{"compound": "In5S7", "space_group": "C2/m", "method": "r²SCAN", "minimum distance between any two atoms [Å]": 2.487}